Relaxed structures from a DFT study of these cases:
- B on Si's site with added H near the interface of Si4O5N2 on Si(001)
- B on Si's site near the interface of Si4O5N2 on Si(001)

They can include metastable forms and reference structures, such as a clean host or a free molecule. Learned potentials proposed many of the starting structures, and made any amorphous part.

A periodic cell (BH7N22O54Si153, charge -1, net moment 1 μB), relaxed in r2SCAN:
237
Lattice="11.5491 0 0 0 11.5491 0 -0.5436 -0.5228 28.8671" pbc="T T T"
O 10.918 7.29 0.157
O 0.398 11.348 0.304
O 3.305 11.32 0.329
Si 10.303 11.416 0.505
Si 9.304 3.837 0.563
O 5.152 6.022 0.595
Si 4.949 11.251 0.629
Si 2.196 3.555 0.652
Si 4.574 7.533 0.655
Si 5.192 3.281 0.824
Si 9.475 7.443 1.004
Si 2.275 7.581 1.021
Si 1.847 11.348 1.128
Si 9.564 1.787 1.817
O 5.562 8.072 1.834
Si 5.472 5.231 2.041
Si 1.795 5.519 2.03
Si 9.555 9.574 1.966
Si 5.486 1.458 2.138
Si 1.838 1.826 2.237
Si 9.384 5.51 2.227
Si 5.538 9.661 2.291
Si 1.819 9.417 2.384
Si 7.585 1.717 3.273
Si 11.353 1.855 3.422
Si 7.396 5.595 3.423
Si 11.403 5.551 3.439
Si 7.619 9.646 3.399
Si 3.652 5.554 3.515
Si 11.339 9.448 3.522
Si 3.697 1.721 3.638
Si 3.691 9.56 3.744
Si 7.499 7.601 4.716
Si 7.584 -0.073 4.829
Si 7.501 3.644 4.753
Si 11.354 7.492 4.825
Si 11.363 11.441 4.793
Si 3.699 3.681 4.929
Si 11.374 3.696 4.877
Si 3.698 7.508 4.884
Si 3.642 11.442 5.058
Si 5.645 3.667 6.232
Si 9.415 3.693 6.197
Si 1.735 7.529 6.2
Si 9.406 7.527 6.155
Si 5.64 7.551 6.198
Si 5.657 11.42 6.232
Si 9.478 11.434 6.207
Si 1.744 3.677 6.252
Si 1.668 11.428 6.264
Si 9.444 9.473 7.534
Si 1.722 1.772 7.626
Si 5.625 1.758 7.609
Si 9.455 1.772 7.601
Si 1.743 5.624 7.595
Si 5.647 5.623 7.57
Si 9.417 5.632 7.572
Si 1.709 9.471 7.552
Si 5.614 9.477 7.568
Si 3.677 1.741 8.935
Si 3.695 5.631 8.934
Si 3.646 9.491 8.893
Si 7.533 9.487 8.931
Si 11.361 9.482 8.928
Si 7.53 1.737 8.97
Si 11.372 1.758 8.988
Si 7.524 5.639 8.979
Si 11.36 5.64 8.956
Si 3.657 -0.171 10.31
Si -0.178 3.688 10.303
Si 3.681 3.666 10.271
Si 7.52 3.672 10.283
Si -0.154 7.598 10.314
Si 3.658 7.59 10.277
Si 7.51 7.595 10.321
Si -0.152 -0.18 10.361
Si 7.501 -0.179 10.365
Si 1.764 3.648 11.645
Si 9.434 3.649 11.628
Si 5.597 3.666 11.634
Si 9.463 7.624 11.643
Si 9.454 -0.157 11.699
Si 1.77 7.597 11.712
Si 5.557 7.697 11.661
Si 5.536 11.331 11.723
Si 1.792 11.32 11.755
Si 9.483 5.625 12.845
Si 5.535 5.685 12.826
Si 5.55 1.73 13.031
Si 1.765 5.582 12.958
Si 1.74 1.736 13.074
Si 9.431 1.766 13.067
Si 9.452 9.505 13.1
Si 2.005 9.445 13.233
Si 5.407 9.508 13.257
Si 7.509 5.792 14.029
Si -0.207 5.464 14.249
Si 3.707 5.674 14.29
Si 7.465 1.733 14.396
Si 3.661 1.853 14.428
Si -0.097 9.437 14.39
Si -0.196 1.72 14.452
B 3.715 9.372 14.46
Si 7.5 9.633 14.5
Si 7.315 3.883 15.278
Si -0.12 7.391 15.534
Si 7.524 7.565 15.582
Si 3.62 3.819 15.742
Si 3.738 7.625 15.662
Si -0.197 -0.226 15.817
Si -0.259 3.64 15.83
Si 7.604 -0.018 16.058
Si 3.667 10.684 16.079
Si 9.062 3.881 16.729
Si 5.612 4.497 16.793
Si 9.483 7.107 16.76
H 1.909 1.689 16.873
Si 1.76 6.937 16.853
Si 5.727 6.864 16.902
Si 1.775 0.2 16.955
Si 1.723 4.419 17.037
H 3.46 9.617 17.154
Si 5.587 -0.108 17.349
N 9.276 5.449 17.399
Si 9.659 -0.029 17.471
O 8.292 2.778 17.753
O 1.462 7.848 18.202
O 6.043 3.989 18.337
N 5.613 1.375 18.375
N 9.755 7.656 18.41
O 5.566 10.157 18.435
O 10.218 1.132 18.529
O 1.985 3.756 18.532
O 6.26 7.021 18.473
O 9.441 10.256 18.473
Si 6.881 2.613 18.567
Si 9.683 6.025 18.931
Si 1.846 -0.033 19.298
O 11.113 5.457 19.448
Si 9.363 8.952 19.424
N 3.561 -0.101 19.6
Si 4.463 9.954 19.637
Si 1.837 8.388 19.667
O 3.451 8.674 19.653
Si 4.529 1.338 19.753
N 1.042 1.515 19.912
Si 7.107 7.075 19.857
Si 10.869 1.339 20.017
Si 1.917 3.064 20
N 7.782 8.667 20.041
N 1.183 10.005 20.003
O 7.398 2.305 20.066
N 8.464 5.936 20.108
N 3.475 2.541 20.549
O 1.341 7.124 20.66
O 7.559 -0.302 20.826
Si 0.436 5.722 20.795
O 10.364 9.046 20.756
O 10.626 0.015 20.908
O 10.146 2.514 20.886
H 6.119 6.823 20.908
O 1.318 4.316 20.957
O 5.392 9.714 20.952
Si 7.011 9.749 21.106
Si -0.09 10.204 21.145
Si 7.04 1.192 21.208
N 5.36 1.173 21.312
Si 9.002 5.658 21.707
Si 3.873 1.621 22.043
N 10.739 5.883 22.015
H 2.888 0.537 22.067
Si 9.245 2.684 22.245
O 8.622 4.17 22.213
O 7.98 1.676 22.435
O 8.095 6.692 22.565
O 7.36 9.283 22.638
O 0.562 10.361 22.642
Si 7.243 7.823 23.326
O 5.652 7.442 23.37
O 3.954 2.044 23.625
O 10.159 2.454 23.554
H 1.277 4.764 23.705
Si 10.951 6.167 23.703
O 10.788 7.752 24.063
Si 1.012 10.887 24.133
H 7.076 4.385 24.333
N 0.854 5.467 24.298
O 3.232 8.094 24.333
O 2.517 -0.065 24.358
O 9.651 5.536 24.464
O 0.049 0.551 24.592
Si 4.714 7.52 24.685
Si 3.587 1.044 24.895
Si 10.488 1.669 24.922
N 7.837 7.747 24.933
N 0.879 9.486 25.111
N 7.113 4.949 25.17
Si 8.387 6.085 25.32
Si 10.905 8.758 25.335
O 4.916 0.273 25.415
O 4.606 6.033 25.368
O 9.79 9.919 25.437
Si 2.196 8.504 25.535
O 9.214 0.926 25.599
N 5.378 8.624 25.827
O 11.017 2.778 25.965
Si 1.345 5.55 25.951
Si 7.06 8.833 26.042
N 7.274 10.556 26.03
O 3.036 1.957 26.116
Si 5.735 5.147 26.165
O 1.81 7.078 26.208
Si 8.902 11.022 26.244
O 2.476 4.472 26.383
Si 5.929 -0.078 26.652
O 10.884 7.913 26.712
O 2.954 9.381 26.651
N 5.097 3.677 26.792
N 8.87 6.154 26.947
Si 3.402 3.289 27.005
N 0.003 5.253 26.997
Si 4.448 9.104 27.175
O 6.486 1.302 27.299
Si -0.395 3.612 27.336
O 6.294 6.036 27.417
Si 10.46 6.511 27.42
O 7.454 8.383 27.561
O 9.23 11.019 27.838
Si 6.076 2.756 27.928
N 5.094 10.543 27.881
Si 7.628 6.795 27.952
O 0.721 2.833 28.198
O 4.367 7.889 28.221
O 9.883 3.584 28.301
O 7.429 3.448 28.481
H 1.215 7.298 28.531
N 3.188 2.985 28.722

A periodic cell (BH7N22O54Si153), relaxed in r2SCAN:
237
Lattice="11.5491 0 0 0 11.5491 0 -0.5436 -0.5228 28.8671" pbc="T T T"
O 10.909 7.289 0.158
O 0.396 11.345 0.299
O 3.304 11.319 0.326
Si 10.301 11.415 0.497
Si 9.297 3.839 0.566
O 5.157 6.019 0.594
Si 4.947 11.248 0.628
Si 2.193 3.555 0.656
Si 4.574 7.529 0.653
Si 5.193 3.281 0.825
Si 9.466 7.442 1.001
Si 2.273 7.577 1.016
Si 1.845 11.344 1.121
Si 9.561 1.784 1.81
O 5.556 8.067 1.837
Si 5.473 5.229 2.04
Si 1.791 5.517 2.029
Si 9.551 9.573 1.958
Si 5.486 1.454 2.135
Si 1.836 1.821 2.233
Si 9.378 5.51 2.227
Si 5.535 9.657 2.288
Si 1.817 9.414 2.377
Si 7.585 1.711 3.265
Si 11.351 1.848 3.413
Si 11.399 5.547 3.433
Si 7.393 5.592 3.423
Si 7.617 9.642 3.391
Si 3.65 5.55 3.509
Si 11.337 9.443 3.512
Si 3.696 1.715 3.632
Si 3.688 9.555 3.739
Si 7.501 3.636 4.743
Si 7.499 7.599 4.708
Si 7.584 -0.078 4.821
Si 11.353 7.488 4.815
Si 11.362 11.435 4.784
Si 3.699 3.674 4.92
Si 11.373 3.689 4.866
Si 3.698 7.503 4.876
Si 3.641 11.436 5.052
Si 9.407 7.52 6.143
Si 1.743 3.668 6.24
Si 5.646 3.657 6.22
Si 9.415 3.68 6.184
Si 1.734 7.522 6.189
Si 5.641 7.544 6.187
Si 5.657 11.412 6.222
Si 9.477 11.426 6.197
Si 1.666 11.42 6.254
Si 1.709 9.462 7.54
Si 9.445 9.466 7.52
Si 5.628 1.75 7.598
Si 1.723 1.764 7.615
Si 9.456 1.763 7.592
Si 1.742 5.614 7.578
Si 5.651 5.613 7.553
Si 9.419 5.62 7.552
Si 5.617 9.469 7.556
Si 3.68 1.734 8.921
Si 3.697 5.616 8.911
Si 11.358 5.625 8.936
Si 3.649 9.481 8.876
Si 7.536 9.477 8.918
Si 11.361 9.473 8.914
Si 7.53 1.728 8.961
Si 11.374 1.748 8.977
Si 7.531 5.622 8.958
Si 3.661 -0.182 10.29
Si -0.177 3.68 10.29
Si 3.686 3.66 10.254
Si 7.526 3.664 10.272
Si -0.164 7.582 10.29
Si 3.66 7.574 10.251
Si 7.526 7.576 10.294
Si -0.152 11.358 10.347
Si 7.507 11.358 10.353
Si 1.768 3.639 11.623
Si 9.438 3.637 11.618
Si 5.603 3.661 11.618
Si 5.571 7.648 11.618
Si 9.463 7.605 11.634
Si 9.458 -0.167 11.69
Si 1.764 7.556 11.671
Si 1.798 11.312 11.732
Si 5.537 11.321 11.704
Si 9.484 5.608 12.841
Si 5.543 5.67 12.832
Si 1.758 5.566 12.948
Si 1.734 1.735 13.043
Si 5.578 1.732 13.003
Si 9.444 1.755 13.059
Si 9.45 9.492 13.085
Si 1.967 9.405 13.173
Si 5.457 9.457 13.194
Si 7.518 5.773 14.037
Si -0.207 5.438 14.244
Si 3.699 5.674 14.284
B 3.72 9.176 14.327
Si -0.182 1.714 14.445
Si 7.479 1.73 14.388
Si 3.674 1.875 14.389
Si -0.102 9.403 14.378
Si 7.507 9.613 14.5
H 3.817 10.267 15.162
Si 7.329 3.866 15.293
Si -0.121 7.364 15.524
Si 7.536 7.55 15.584
Si 3.738 7.582 15.712
Si -0.195 -0.253 15.787
Si -0.254 3.624 15.84
Si 3.62 3.837 15.753
Si 3.725 0.126 15.933
Si 7.626 -0.021 16.048
Si 9.073 3.868 16.751
Si 5.627 4.482 16.803
Si 9.493 7.094 16.767
Si 5.75 6.847 16.909
Si 1.732 6.929 16.877
H 1.673 1.687 17.05
Si 1.69 0.187 17.056
Si 1.717 4.404 17.065
Si 5.623 -0.008 17.348
N 9.286 5.44 17.405
Si 9.685 -0.036 17.475
O 8.313 2.782 17.802
O 1.41 7.877 18.195
O 5.359 10.135 18.209
O 6.047 3.989 18.353
N 9.775 7.645 18.41
O 10.255 1.123 18.526
N 5.666 1.373 18.457
O 6.259 7.021 18.478
O 9.475 10.246 18.467
Si 6.911 2.639 18.629
O 1.99 3.728 18.551
Si 9.692 6.017 18.94
Si 1.843 -0.038 19.383
Si 9.384 8.943 19.42
O 11.12 5.444 19.454
N 3.561 -0.083 19.619
O 3.42 8.685 19.573
Si 4.428 9.958 19.559
Si 1.81 8.387 19.67
Si 4.542 1.342 19.811
Si 7.117 7.08 19.859
Si 10.867 1.332 20.037
N 1.046 1.504 19.961
Si 1.924 3.059 20.032
N 7.793 8.679 20.007
O 7.399 2.353 20.136
N 8.467 5.938 20.11
N 1.184 10 20.055
N 3.484 2.543 20.584
O 1.345 7.114 20.652
O 7.558 -0.282 20.808
Si 0.434 5.715 20.808
O 10.367 9.033 20.764
O 5.415 9.727 20.816
O 10.606 0.002 20.91
O 10.141 2.509 20.891
H 6.124 6.848 20.91
O 1.32 4.312 20.972
Si 7.02 9.759 21.07
Si 7.047 1.202 21.25
Si -0.106 10.198 21.182
N 5.366 1.172 21.363
Si 9 5.661 21.718
N 10.738 5.886 22.019
H 2.893 0.541 22.094
Si 3.875 1.628 22.089
O 8.621 4.169 22.216
Si 9.253 2.687 22.264
O 8.001 1.662 22.47
O 8.085 6.706 22.549
O 7.32 9.284 22.603
O 0.539 10.375 22.671
Si 7.224 7.829 23.317
O 5.635 7.447 23.364
O 10.181 2.466 23.559
O 3.943 2.06 23.66
H 1.231 4.721 23.734
Si 10.951 6.172 23.711
O 10.794 7.757 24.066
Si 1.005 10.897 24.163
H 7.067 4.388 24.329
N 0.852 5.469 24.301
O 3.223 8.101 24.335
O 2.513 -0.061 24.37
O 9.638 5.544 24.45
O 0.051 0.564 24.619
Si 4.703 7.522 24.686
Si 3.577 1.045 24.924
Si 10.485 1.68 24.936
N 7.829 7.757 24.919
N 0.874 9.493 25.128
N 7.103 4.958 25.163
Si 8.377 6.093 25.313
Si 10.9 8.763 25.341
O 4.911 0.275 25.424
O 4.596 6.034 25.366
O 9.785 9.925 25.428
Si 2.192 8.508 25.543
O 9.204 0.933 25.592
N 5.373 8.625 25.824
O 11.003 2.791 25.977
Si 1.342 5.553 25.957
Si 7.055 8.838 26.037
N 7.269 10.56 26.025
O 3.023 1.953 26.143
Si 5.726 5.15 26.162
O 1.804 7.081 26.209
Si 8.897 11.027 26.239
O 2.471 4.473 26.387
Si 5.928 -0.076 26.658
O 10.875 7.919 26.716
O 2.954 9.382 26.658
N 5.091 3.678 26.792
N 8.864 6.159 26.938
Si 3.397 3.294 27.016
N -0.001 5.26 27.003
Si 4.449 9.104 27.177
O 6.486 1.304 27.302
Si -0.398 3.621 27.349
O 6.287 6.04 27.411
Si 10.453 6.514 27.42
O 7.452 8.385 27.553
O 9.228 11.023 27.831
Si 6.074 2.759 27.928
Si 7.621 6.797 27.946
N 5.097 10.541 27.884
O 0.72 2.836 28.201
O 4.37 7.888 28.222
O 9.884 3.598 28.318
O 7.428 3.452 28.478
H 1.209 7.294 28.527
N 3.187 2.992 28.731

A periodic cell (BH7N22O54Si153), relaxed in r2SCAN:
237
Lattice="11.5491 0 0 0 11.5491 0 -0.5436 -0.5228 28.8671" pbc="T T T"
O 10.908 7.29 0.163
O 3.307 11.325 0.332
O 0.399 11.35 0.305
Si 10.304 11.416 0.506
Si 9.297 3.841 0.574
O 5.153 6.023 0.599
Si 4.95 11.253 0.631
Si 2.195 3.554 0.654
Si 4.575 7.534 0.659
Si 5.194 3.282 0.827
Si 9.466 7.447 1.008
Si 2.275 7.585 1.023
Si 1.848 11.351 1.129
Si 9.564 1.788 1.819
O 5.562 8.073 1.84
Si 5.473 5.232 2.044
Si 1.795 5.521 2.029
Si 9.556 9.578 1.967
Si 5.491 1.459 2.141
Si 1.839 1.828 2.24
Si 9.379 5.515 2.234
Si 5.54 9.663 2.292
Si 1.822 9.422 2.386
Si 7.59 1.722 3.276
Si 11.355 1.861 3.423
Si 7.394 5.601 3.429
Si 11.404 5.557 3.437
Si 7.622 9.652 3.4
Si 3.652 5.558 3.514
Si 11.342 9.455 3.522
Si 3.701 1.726 3.637
Si 3.694 9.566 3.746
Si 7.505 7.609 4.716
Si 7.59 -0.066 4.83
Si 7.508 3.65 4.755
Si 11.361 7.499 4.822
Si 11.367 11.448 4.794
Si 3.705 3.686 4.927
Si 11.379 3.704 4.877
Si 3.705 7.513 4.883
Si 3.648 11.448 5.058
Si 9.484 -0.106 6.209
Si 1.751 3.685 6.25
Si 5.651 3.674 6.23
Si 9.422 3.703 6.198
Si 1.742 7.537 6.196
Si 9.415 7.534 6.151
Si 5.648 7.558 6.196
Si 5.664 11.428 6.232
Si 1.675 -0.113 6.262
Si 1.72 9.478 7.546
Si 9.454 9.479 7.528
Si 1.734 1.781 7.624
Si 5.636 1.768 7.607
Si 9.466 1.784 7.602
Si 1.754 5.633 7.59
Si 5.658 5.629 7.567
Si 9.431 5.645 7.573
Si 5.625 9.485 7.564
Si 3.69 1.754 8.932
Si 3.707 5.644 8.928
Si 3.658 9.501 8.885
Si 7.546 9.493 8.925
Si 11.372 9.488 8.92
Si -0.163 1.77 8.987
Si 7.54 1.752 8.97
Si 7.536 5.647 8.976
Si 11.376 5.65 8.956
Si -0.14 -0.174 10.348
Si 3.674 -0.163 10.299
Si -0.156 3.7 10.306
Si 3.699 3.684 10.263
Si 7.545 3.686 10.287
Si -0.139 7.61 10.313
Si 3.666 7.604 10.273
Si 7.515 7.603 10.317
Si 7.523 -0.17 10.353
Si 9.461 3.647 11.637
Si 1.79 3.672 11.643
Si 5.617 3.706 11.625
Si 9.469 7.612 11.626
Si 5.56 -0.2 11.704
Si 9.474 -0.157 11.693
Si 1.786 7.613 11.716
Si 5.56 7.705 11.662
Si 1.805 11.332 11.735
Si 9.497 5.626 12.848
Si 5.54 5.711 12.85
Si 1.781 1.75 13.041
Si 5.606 1.765 12.984
Si 1.781 5.604 12.965
Si 9.477 1.757 13.077
Si 9.452 9.489 13.069
Si 2.01 9.474 13.231
Si 5.435 9.534 13.249
Si 7.525 5.796 14.035
Si -0.191 5.464 14.249
Si 3.707 5.724 14.322
Si 7.5 1.741 14.386
Si 3.721 1.814 14.394
Si -0.109 9.408 14.357
Si -0.126 1.735 14.456
B 3.721 9.466 14.508
Si 7.523 9.618 14.495
Si 7.331 3.884 15.278
Si 3.956 -0.277 15.514
Si -0.108 7.383 15.544
Si 7.537 7.559 15.596
Si 3.638 3.813 15.731
Si 3.747 7.68 15.739
Si -0.247 -0.251 15.766
Si -0.247 3.64 15.836
Si 7.635 -0.026 16.039
H 2.76 0.391 16.548
Si 9.07 3.867 16.736
Si 5.621 4.485 16.789
Si 9.496 7.09 16.772
Si 1.753 6.917 16.894
Si 5.736 6.855 16.913
Si 1.737 4.381 17.04
H 2.194 9.716 17.022
Si 1.592 11.068 17.129
Si 5.6 -0.075 17.274
N 9.292 5.431 17.408
Si 9.655 -0.044 17.477
O 8.297 2.756 17.754
O 5.343 10.097 18.191
O 6.035 3.956 18.33
O 1.382 7.746 18.279
N 5.623 1.332 18.377
N 9.778 7.633 18.418
O 10.23 1.114 18.525
O 1.977 3.65 18.509
O 6.256 6.989 18.484
O 9.476 10.23 18.469
Si 6.887 2.593 18.567
Si 9.698 6.004 18.944
Si 1.82 -0.078 19.421
Si 9.373 8.926 19.423
O 11.125 5.433 19.463
Si 4.416 9.921 19.538
N 3.54 -0.118 19.573
O 3.411 8.647 19.581
Si 1.808 8.329 19.718
Si 4.528 1.307 19.757
N 1.035 1.465 19.932
Si 7.115 7.051 19.861
Si 10.851 1.308 20.029
Si 1.918 3.022 20.006
N 7.781 8.653 20
O 7.389 2.289 20.068
N 8.472 5.918 20.113
N 1.18 9.951 20.101
N 3.474 2.502 20.549
O 1.353 7.077 20.728
O 7.56 -0.319 20.791
Si 0.432 5.68 20.824
O 10.342 9.012 20.779
O 5.401 9.709 20.801
O 10.599 -0.022 20.902
O 10.14 2.488 20.892
O 1.317 4.27 20.95
H 6.127 6.817 20.916
Si 7.006 9.731 21.06
Si 7.042 1.167 21.206
Si -0.128 10.17 21.205
N 5.359 1.135 21.307
Si 8.996 5.638 21.722
N 10.734 5.851 22.031
H 2.898 0.498 22.067
Si 3.879 1.59 22.052
O 8.607 4.146 22.211
Si 9.239 2.665 22.257
O 7.981 1.644 22.431
O 8.083 6.686 22.554
O 7.305 9.262 22.595
O 0.506 10.371 22.692
Si 7.219 7.811 23.317
O 5.63 7.428 23.369
O 3.953 2.026 23.622
O 10.156 2.441 23.56
Si 10.948 6.157 23.719
H 1.221 4.697 23.754
O 10.797 7.744 24.07
Si 0.996 10.894 24.176
H 7.062 4.384 24.336
N 0.851 5.457 24.309
O 3.22 8.096 24.339
O 2.508 -0.067 24.362
O 9.634 5.532 24.458
O 0.051 0.566 24.637
Si 4.699 7.515 24.692
Si 3.581 1.037 24.906
Si 10.476 1.675 24.945
N 7.828 7.75 24.919
N 0.871 9.487 25.136
N 7.099 4.954 25.169
Si 8.375 6.086 25.321
Si 10.898 8.754 25.344
O 4.911 0.267 25.418
O 4.591 6.03 25.376
O 9.783 9.918 25.429
Si 2.191 8.505 25.548
O 9.2 0.925 25.605
N 5.371 8.621 25.825
O 10.991 2.796 25.976
Si 1.341 5.549 25.965
Si 7.053 8.832 26.037
N 7.268 10.555 26.026
O 3.03 1.959 26.116
Si 5.724 5.147 26.17
O 1.801 7.077 26.213
Si 8.896 11.017 26.247
O 2.471 4.47 26.393
Si 5.927 -0.079 26.656
O 10.872 7.914 26.72
O 2.953 9.381 26.66
N 5.093 3.674 26.794
N 8.862 6.155 26.945
Si 3.399 3.287 27.012
N -0.001 5.257 27.011
Si 4.449 9.103 27.179
O 6.485 1.302 27.298
Si -0.4 3.618 27.353
O 6.287 6.037 27.418
Si 10.452 6.511 27.427
O 7.451 8.382 27.553
O 9.228 11.011 27.838
Si 6.077 2.755 27.93
N 5.096 10.542 27.884
Si 7.62 6.796 27.952
O 0.722 2.831 28.198
O 4.371 7.888 28.225
O 9.888 3.597 28.328
O 7.431 3.446 28.479
H 1.21 7.304 28.535
N 3.189 2.982 28.727

A periodic cell (BH7N22O54Si153), relaxed in r2SCAN:
237
Lattice="11.5491 0 0 0 11.5491 0 -0.5436 -0.5228 28.8671" pbc="T T T"
O 10.911 7.292 0.165
O 0.392 11.349 0.305
O 3.299 11.323 0.328
Si 10.297 11.418 0.502
Si 9.297 3.842 0.57
O 5.144 6.022 0.595
Si 4.943 11.25 0.626
Si 2.193 3.555 0.653
Si 4.568 7.533 0.654
Si 5.192 3.28 0.826
Si 9.467 7.446 1.006
Si 2.267 7.585 1.016
Si 1.842 11.349 1.125
Si 9.557 1.788 1.815
O 5.547 8.068 1.844
Si 5.466 5.232 2.039
Si 1.787 5.522 2.025
Si 9.547 9.578 1.962
Si 5.48 1.455 2.137
Si 1.832 1.826 2.236
Si 9.374 5.514 2.231
Si 5.529 9.66 2.289
Si 1.812 9.419 2.382
Si 7.577 1.718 3.265
Si 11.346 1.858 3.418
Si 7.384 5.601 3.419
Si 11.396 5.554 3.435
Si 7.611 9.649 3.393
Si 3.643 5.557 3.509
Si 11.331 9.452 3.518
Si 3.691 1.722 3.634
Si 3.683 9.563 3.742
Si 7.486 3.647 4.738
Si 7.49 7.606 4.708
Si 7.575 -0.068 4.822
Si 11.346 7.496 4.818
Si 11.354 11.446 4.789
Si 3.691 3.683 4.92
Si 11.366 3.7 4.872
Si 3.692 7.51 4.878
Si 3.634 11.445 5.054
Si 9.396 7.528 6.144
Si 9.467 -0.108 6.2
Si 1.739 3.68 6.245
Si 5.636 3.67 6.222
Si 9.396 3.696 6.176
Si 1.728 7.531 6.191
Si 5.633 7.553 6.191
Si 5.65 11.424 6.226
Si 1.66 11.434 6.257
Si 1.702 9.473 7.538
Si 9.427 9.476 7.517
Si 1.719 1.777 7.621
Si 5.619 1.764 7.6
Si 9.433 1.786 7.585
Si 1.738 5.628 7.586
Si 5.641 5.624 7.56
Si 9.396 5.628 7.554
Si 5.611 9.48 7.558
Si 3.676 1.751 8.932
Si 3.693 5.632 8.925
Si 11.341 5.62 8.925
Si 3.641 9.495 8.876
Si 7.525 9.488 8.927
Si 11.347 9.485 8.9
Si 7.516 1.747 8.968
Si 11.353 1.788 8.959
Si 7.513 5.637 8.974
Si 3.672 -0.174 10.294
Si 11.343 -0.157 10.303
Si -0.174 3.694 10.311
Si 3.688 3.676 10.27
Si 7.516 3.679 10.288
Si 3.668 7.6 10.261
Si 7.491 7.595 10.313
Si 11.339 7.582 10.259
Si 7.488 -0.175 10.356
Si 9.435 3.645 11.627
Si 5.597 3.679 11.643
Si 1.729 7.512 11.617
Si 9.441 7.608 11.634
Si 5.537 -0.204 11.735
Si 1.751 -0.121 11.656
Si 9.438 -0.146 11.693
Si 1.78 3.658 11.651
Si 5.551 7.693 11.676
Si 9.479 5.617 12.847
Si 5.533 5.693 12.851
Si 1.575 9.464 12.926
Si 5.561 1.751 13.029
Si 1.769 5.583 12.986
Si 1.764 1.76 13.088
Si 9.445 1.767 13.072
Si 9.398 9.5 13.074
Si 5.483 9.514 13.272
Si 7.515 5.783 14.044
H 2.845 9.393 13.969
Si -0.212 5.447 14.251
Si 3.713 5.71 14.331
Si 7.48 1.728 14.395
Si -0.222 9.428 14.43
Si -0.174 1.722 14.453
Si 3.696 1.74 14.471
Si 7.523 9.628 14.536
B 3.988 9.455 14.719
Si 7.333 3.869 15.289
Si -0.096 7.365 15.537
Si 7.554 7.549 15.601
Si 3.631 3.796 15.739
Si -0.158 -0.218 15.825
Si -0.245 3.632 15.847
Si 3.808 7.633 15.794
Si 3.797 11.257 15.752
Si 7.636 -0.014 16.07
Si 9.076 3.866 16.748
Si 5.625 4.463 16.802
Si 9.512 7.088 16.782
Si 5.781 6.823 16.94
Si 1.772 6.944 16.89
Si 1.827 0.097 16.994
H 1.893 1.598 16.983
Si 1.745 4.402 17.054
Si 5.589 -0.063 17.313
N 9.295 5.434 17.413
Si 9.692 -0.04 17.481
O 8.306 2.763 17.771
O 1.403 7.863 18.213
O 5.391 10.104 18.241
O 6.046 3.958 18.345
N 5.645 1.343 18.414
N 9.787 7.635 18.423
O 10.24 1.123 18.533
O 1.998 3.729 18.541
O 6.281 6.985 18.505
O 9.484 10.233 18.466
Si 6.901 2.597 18.595
Si 9.703 6.005 18.951
Si 1.856 -0.065 19.343
Si 9.393 8.936 19.429
O 11.131 5.431 19.459
N 3.569 -0.109 19.62
O 3.428 8.662 19.585
Si 4.44 9.935 19.572
Si 1.817 8.374 19.684
Si 4.545 1.318 19.787
N 1.057 1.487 19.919
Si 7.136 7.063 19.883
Si 10.88 1.326 20.029
Si 1.933 3.041 20.014
N 7.804 8.663 20.019
O 7.41 2.309 20.096
N 8.483 5.922 20.123
N 1.19 9.987 20.052
N 3.49 2.524 20.565
O 1.355 7.097 20.665
O 7.567 -0.306 20.808
Si 0.447 5.695 20.813
O 10.374 9.031 20.773
O 5.418 9.702 20.84
O 10.62 0.001 20.91
O 10.162 2.505 20.891
H 6.144 6.833 20.934
O 1.329 4.289 20.967
Si 7.025 9.741 21.079
Si 7.055 1.182 21.23
Si -0.093 10.196 21.181
N 5.375 1.159 21.34
Si 9.015 5.645 21.729
N 10.752 5.869 22.028
H 2.903 0.526 22.086
Si 3.885 1.613 22.07
O 8.629 4.154 22.221
Si 9.263 2.672 22.257
O 8.008 1.651 22.448
O 8.1 6.691 22.563
O 7.333 9.271 22.613
O 0.547 10.374 22.673
Si 7.235 7.817 23.323
O 5.646 7.433 23.371
O 3.956 2.048 23.643
O 10.184 2.45 23.558
H 1.24 4.711 23.745
Si 10.96 6.163 23.718
O 10.803 7.748 24.073
Si 1.012 10.894 24.164
H 7.073 4.383 24.337
N 0.86 5.46 24.31
O 3.229 8.095 24.338
O 2.521 -0.065 24.369
O 9.648 5.536 24.461
O 0.06 0.559 24.63
Si 4.71 7.516 24.689
Si 3.587 1.044 24.913
Si 10.49 1.674 24.939
N 7.837 7.75 24.927
N 0.88 9.489 25.129
N 7.11 4.952 25.172
Si 8.385 6.086 25.321
Si 10.907 8.758 25.345
O 4.918 0.275 25.424
O 4.601 6.03 25.374
O 9.79 9.92 25.434
Si 2.197 8.505 25.543
O 9.209 0.928 25.597
N 5.379 8.621 25.827
O 10.999 2.792 25.978
Si 1.347 5.551 25.965
Si 7.061 8.834 26.04
N 7.273 10.556 26.028
O 3.032 1.956 26.13
Si 5.732 5.147 26.168
O 1.807 7.08 26.214
Si 8.901 11.023 26.241
O 2.476 4.473 26.396
Si 5.932 -0.078 26.658
O 10.879 7.918 26.723
O 2.958 9.38 26.658
N 5.096 3.675 26.796
N 8.869 6.155 26.948
Si 3.402 3.289 27.014
N 0.004 5.259 27.012
Si 4.453 9.103 27.177
O 6.491 1.3 27.307
Si -0.397 3.619 27.35
O 6.291 6.036 27.419
Si 10.458 6.514 27.427
O 7.454 8.383 27.558
O 9.226 11.021 27.835
Si 6.078 2.755 27.93
N 5.097 10.541 27.885
Si 7.624 6.796 27.951
O 0.72 2.83 28.2
O 4.373 7.89 28.226
O 9.889 3.598 28.326
O 7.43 3.451 28.48
H 1.203 7.307 28.529
N 3.187 2.985 28.73
